DFT results

According to DFT (PBE), a sheet of CaCdCl4 (+3% uniaxial strain in its plane, at right angles to a shortest lattice vector, other dimensions held) has an energy relative to the unstrained cell of 2.215 meV/atom and a uniaxial stress, positive in tension of 0.693 N/m.